Simulation summary

1. TiWN (space group I41md), S substituting for N, 1 in 10: DFT-r2SCAN N(E) within ~0.4 eV of E_F 0.508 states/eV per atom